Simulation summary

Task: estimate the r2SCAN result for the gold tin antimonide AuSnSb (space group P213) (+3% biaxial strain in the (001) plane).
Answer: mean atomic volume 25.8 Å³ per atom

Task: estimate the HSE06 result for Hf3ZrO2Te2 (space group P3m1).
Answer: calculated band gap 0.00 eV

Q: What does SevenNet-l3i5 (machine-learned potential) give for SrIn2As2 (space group R-3m)?
A: The mean atomic volume is 29.5 Å³ per atom.

Task: estimate the PBEsol result for the calcium tin sulfide CaSn2S3 (space group P-3m1).
Answer: CBM effective mass 0.19 m_e

Task: estimate the HSE06 result for WNi4Al3 (space group I4/mmm) (-2% uniaxial strain along [001]).
Answer: calculated band gap 0.00 eV

Task: estimate the rMGGAC result for the hafnium vanadium sulfide Hf2VS6 (space group R-3).
Answer: total magnetic moment per atom 0.11 Bohr magnetons per atom

Task: estimate the LDA result for Cl2 H5 P1 (space group Imm2).
Answer: mean atomic volume 16.5 Å³ per atom

Q: What does PBEsol give for ordered Mg0.25Hg0.75S (space group P-43m)?
A: The mean atomic volume is 24.7 Å³ per atom.

Q: What does r2SCAN give for Ti2Nb2MoNi (space group P4mm) (+1.5% biaxial strain in the (110) plane)?
A: The unit-cell parameter a is 3.139 Å, the length of lattice vector c is 9.723 Å, the density is 7.563 g cm⁻³, the nearest-neighbor distance averaged over all atoms is 2.666 Å, the minimum first-shell coordination distance d_min of Nb is 2.666 Å and the longest Nb bond length in the first coordination shell is 3.415 Å.

Task: estimate the LDA result for the sodium lanthanum titanium oxide NaLaTi2O6 (space group P4/mmm).
Answer: calculated smallest direct gap 2.074 eV

Task: estimate the vdW-DF2 result for the magnesium silver hydride Mg2AgH5 (space group Cmcm).
Answer: mean atomic volume 11.5 Å³ per atom

Task: estimate the optPBE-vdW result for MnPt intermetallic (space group Amm2) (remark: not the ground state).
Answer: total magnetic moment per atom 2.04 Bohr magnetons per atom

Q: What does AM05 give for In1 P1 S1 Zn1 (space group R3m)?
A: The calculated band gap is 0.80 eV.

Q: What does SevenNet-0 (machine-learned potential) give for Pt3Cu2Al (space group Cmmm)?
A: The G_VRH is 44.53 GPa, the Hill Young's modulus EH is 123.8 GPa, the Hill-averaged Poisson ratio is 0.390, the longitudinal wave velocity of the polycrystalline aggregate is 4.113 km s⁻¹, the vt (polycrystal) is 1.750 km s⁻¹ and the Debye temperature ΘD from the average sound velocity is 243.9 K.

Task: estimate the SG4 result for Cu2ZnSnSe2Te2 (space group C2).
Answer: calculated band gap 0.00 eV

Q: What does TM give for Mo3Al intermetallic (space group Fm-3m) (on the lattice of Fe3Al)?
A: The D(E) averaged from about 0.2 eV below to about 0.2 eV above EF is 0.508 states/eV per atom and the average Fermi velocity is 6.383 10⁵ m/s.